Calculated properties

At the PBEsol level, Co₂FeIn [Immm, orthorhombic] shows an electronic density of states near the Fermi level (within about 0.4 eV) of 0.578 states/eV per atom, a spin polarisation near the Fermi level of -24.37 %, a Hill-averaged shear modulus G_H of 69.81 GPa, a Young's modulus (Voigt–Reuss–Hill average) of 186.1 GPa, a largest local magnetic moment (spin contribution) of 2.840 μB and a ν_H of 0.333.

At the HSE06 level, C on the N site (site 3 of 3) in AlB₃N₃As [Pm, monoclinic] (1 out of 12) shows an electronic density of states near the Fermi level (within about 0.4 eV) of 0.083 states/eV per atom.

At the HSE06 level, Si on the Ge site in Zr₂Fe₃Ge [P6₃/mmc, hexagonal] (1 out of 6) (remark: doubtful: the cells may be in different spin or electronic states, so their differences needn't come from the stated change) shows an electronic density of states near the Fermi level (within about 0.4 eV) of 0.445 states/eV per atom, a spin polarisation near the Fermi level of -18.96 %, a total spin moment m_s of the cell of 35.86 μB and a largest local magnetic moment (spin contribution) of 3.029 μB.

At the optPBE-vdW level, a (010) slab of GdRu₂B₂ [Fddd, orthorhombic] (d_slab = 4.4 Å) shows an electronic density of states near the Fermi level (within about 0.2 eV) of 0.778 states/eV per atom, a spin polarisation near the Fermi level of -6.43 % and a largest local magnetic moment (spin contribution) of 6.752 μB.